First-principles data

hybrid DFT (HSE06) gives C₉H₁₄ClNO₄ [P1̄, #2] a calculated least direct gap of 5.54 eV and a calculated band gap with spin-orbit coupling of 5.44 eV. hybrid DFT (HSE06) predicts that stillwellite BO₅PrSi (remark: 4f levels left out) has a calculated least direct gap of 7.23 eV. hybrid DFT (HSE06) predicts that NdSe₄TbTl₂ [P2/m, #10] (remark: 4f levels left out) has a calculated least direct gap of 1.74 eV, a calculated band gap with spin-orbit coupling of 1.55 eV and a calculated least direct gap with spin-orbit coupling of 1.70 eV. hybrid DFT (HSE06) predicts that PPbS₄Tl [Pnma, #62] has a calculated least direct gap of 2.75 eV, a calculated band gap with spin-orbit coupling of 2.46 eV and a calculated least direct gap with spin-orbit coupling of 2.46 eV.